DFT results

Q³ α-cristobalite SiO2(101) surface (4.9 SiOH nm⁻²), band of the C-H stretch of CH2 bonded to C and N (the higher in wavenumber of 2 such; one mode per cell) at the reacting site before the step O-Hf(NEtMe)(OH)2* + H2O → O-Hf(OH)3* + HNEtMe (earlier: Hf(NEtMe)4 binds at O-H and loses NEtMe as HNEtMe, then H2O replaces the grafted group's NEtMe with OH, releasing HNEtMe (twice)), cell area 1.6 nm² by GGA-PBEsol (remark: not checked against measurements) => IR intensity per cell with the field normal to the surface 0.0 km/mol
β-Si3N4(0001) with 6.0 NH2 and 6.0 NH per nm², band of the symmetric N-H stretch of weakly hydrogen-bonded NH2 bonded to Si (one mode per cell) at the reacting site after the step N-H* + Hf(NMe2)4 → N-Hf(NMe2)3* + HNMe2, 1.5 nm² cell by r2SCAN+rVV10 (remark: not checked against measurements; the product may have lower forms) => IR intensity per cell with the field normal to the surface 9.9 km/mol